Computed values

the gas-phase dissociative electron attachment e⁻ + Hf(NH2)2(NMe2) → Hf(NH2)(NMe2) + NH2⁻ was studied in ωB97M-V//ωB97X-D3(BJ) (remark: not checked against measurements), where its thermochemical reaction threshold ΔE(0 K) equals 3.58 eV. the gas-phase reaction Ru(tmm)(CO)2 + HOSiH2OSiH2OH → RuH(OSiH2OSiH2OH)(tmm)(CO)2 (second reactant: a molecular model of a pair of neighbouring silanols; surface modeled: silica; tmm: trimethylenemethane) was studied in ωB97X-D3(BJ), where its ΔS_act at 298 K and 1 bar (triplet PES, separated reactants as reference) equals -172.7 J/(mol K) and its zero-point component of ΔH‡ for the S = 1 pathway vs. separated reactants equals -19.3 kJ/mol. Within r²SCAN, cleavage fracture on a (111) plane decorated with Fe_Cu substitutional defects in copper (Cu) in Fm-3m (Fe areal density 4.52 nm⁻², i.e. 1 per 4 in-plane primitive cells, uncharged cell, interlayer spacing 2.06 Å at the cut) (remark: not checked against measurements) is found to have a relaxed W_sep (total for the two surfaces) of 3.17 J m-2. the aqueous cleavage of the Si-F bond of Si(OH)3-F by water (helped by F⁻) (plus 3 explicit H2O, etchant conc. 1 M, proceeding associatively) was studied in PBE0-D3(BJ)/SMD//B3LYP-D4 (remark: this method missed its lab check), where its Gibbs energy change ΔG for forming the prereaction complex from the separated reactants at 25 °C equals -6.1 kJ/mol, its free energy of the Si–O bond-forming transition state TS1 relative to the isolated reactants at 25 °C equals 34.0 kJ/mol, its G(first intermediate, adduct) − G(separated reactants) at 25 °C equals 29.6 kJ/mol, its G_rel of intermediate 2 (adduct, 25 °C, reference: reactants at infinite separation) equals 32.7 kJ/mol, its ΔG(isolated reactants → TS3) at 25 °C with Si-F bond breaking and H transfer in TS3 equals 53.9 kJ/mol and its Gibbs free energy of the product complex relative to the separated reactants at 25 °C equals 11.2 kJ/mol. perovskite SrTiO3 with 1 La for Sr and 1 Al for Ti in 4 formula units (lowest arrangement found, (111) film at +2% biaxial strain, space group P1, pseudocubic axes a ≤ b ≤ c) was studied in PBEsol on r²SCAN+rVV10 geometries (remark: not checked against measurements; for one orientation of the dopants), where its mean Born effective charge Z*aa of Sr equals 2.57 e, its ⟨Z*bb⟩ of Sr equals 2.54 e, its avg. Sr Born effective charge (BEC, cc component) equals 2.63 e, its mean Born effective charge Z*aa of La equals 4.13 e, its ⟨Z*bb⟩ of La equals 4.41 e and its avg. La Born effective charge (BEC, cc component) equals 4.25 e. Within ωB97M-V//ωB97X-D3(BJ), gaseous TaH3 (name: tantalum trihydride) is found to have a multiplicity of the electronic ground state of 3. An In atom (bonded to 6 O; 2.77 Å from the defect) at interstitial H (charge -1; as a hydroxyl; nearest metals In at 2.3 Å, In at 2.4 Å, In at 2.4 Å, In at 2.8 Å and In at 2.9 Å) in amorphous indium gallium zinc oxide with an atomic ratio of In:Ga:Zn = 3:1:2 was studied in r²SCAN (remark: not checked against measurements; a learned potential made the glass; it may ionize in a larger cell; metals trap two of the electrons, and in HSE06 such forms are almost never as stable as charge +1; without the cell's charged background, about 0.2 eV higher per unit of positive charge; with the core hole its sign may differ), where its initial-state In 1s core-level shift (CLS) from the mean In binding energy in the defect-free film equals -0.09 eV and its initial-state chemical shift of the In 1s XPS binding energy from the same atom's defect-free value equals 0.01 eV. N interstitial migration in columbium (Nb) in Im-3m (N in 4-fold Nb coordination at the rate-determining saddle point for three-dimensional diffusion) was studied in r²SCAN, where its q_Bader(N) equals -1.59 e and its nitrogen atomic volume V from Bader partitioning equals 10.4 Å3. The 16 O atoms (those within 4 Å of the defect) at an O vacancy holding two H (charge 0; as two H on metals; the missing O was bonded to 2 Ga and 1 Zn; nearest metals Zn at 1.9 Å, Ga at 1.9 Å, Ga at 2.1 Å, Ga at 3.0 Å and Ga at 3.1 Å) in amorphous indium gallium zinc oxide with an atomic ratio of In:Ga:Zn = 1:1:4 was studied in r²SCAN (remark: not checked against measurements; a learned potential made the glass; includes a lasting rearrangement of the glass), where its mean O 1s binding energy shift in the initial-state approximation, relative to the same atoms without the defect equals 0.06 eV. Within ωB97M-V//ωB97X-D3(BJ), the electron-induced loss of a singly charged iodine cation from gas-phase CoI2 leaving neutral CoI and 2 free electrons (remark: not checked against measurements; includes a large, rough spin-orbit shift) is found to have a thermochemical reaction threshold ΔE(0 K) of 13.07 eV. B-La co-doped wurtzite AlN with 12.5% B and 12.5% La on the cation sites (no applied stress, one SQS realization with cell contents Al36B6La6N48) was studied in r²SCAN+rVV10, where its static dielectric constant perpendicular to c at fixed strain equals 12.54 and its low-frequency dielectric constant for E ∥ c, clamped cell equals 13.73. Within rev-vdW-DF2, the (10-10) surface of niobium disilicide (NbSi2) in P6_422 (outer planes as cut: Si2/Si/Nb2/Si at depths of 0.0/0.7/1.4/2.2 Å) (remark: not checked against measurements) is found to have a work function φ of 4.57 eV. When NbSi2 (P6222) is measured, the work function is 4.19 eV (298 K). The reaction Si-O + NH3 → Si-NH2 + H-O of one molecule with one Si-O bond in amorphous MgSiO3 (at one 1.63 Å bond picked as typical, with the attacked Si bonded to 4 O, and the leaving O to 2 Si at an angle of 125° to the bond) was studied in transition-state theory on r²SCAN+rVV10 (remark: not checked against measurements; a learned potential made the glass; other bonds change too; may be several orders of magnitude too high; the search is unsure in glasses with a metal; rough, as the saddle's unstable mode wasn't resolved; no tunnelling or back reaction), where its log10 of the reaction rate per bond in s⁻¹ at 25 °C, in equilibrium with the gas at 1 bar equals -51.3. Within HSE06-D3(BJ)//r²SCAN+rVV10 with a CCSD(T) cluster correction, the etch step (*Si)2Si(OH)2 + H2O(g) + H2O(g) → (*Si)Si(OH)3 + *SiH + H2O(g) (H2O breaking the Si-Si back bond, with a second H2O as the proton's relay; once the site has reacted with 1 H2O) on mono-H-terminated Si(111), one H per top-layer Si (1.15 nm² slab cell) (remark: not checked against measurements) is found to have a co-adsorption energy of both molecules before reaction (negative if bound) of -0.87 eV. An O atom (bonded to 1 In, 2 Ga and 1 Zn; 3.20 Å from the defect) at an O vacancy (charge +2; the missing O was bonded to 1 In, 1 Ga and 1 Zn; nearest metals Ga at 2.3 Å, In at 2.5 Å, Zn at 2.7 Å, Ga at 2.7 Å and Ga at 3.2 Å) in amorphous InGaZnO4 was studied in r²SCAN (remark: such values missed their lab check; a learned potential made the glass), where its nuclear quadrupole coupling constant C_Q of ¹⁷O equals 1.30 MHz and its ηQ equals 0.63. the fragmentation of surface-bound SiClN(C(CH3)(NCH3))(CH3) into SiCl and N,N'-dimethylacetamidinate (Me-amd) adsorbates on δ-Ni2Si(100) with nickel termination (lattice constants b < a < c) (Me-amd: N,N'-dimethylacetamidinate) was studied in optB88-vdW//rev-vdW-DF2 (remark: not checked against measurements), where its reaction energy E_rxn, non-interacting separate adsorbates equals 0.28 eV.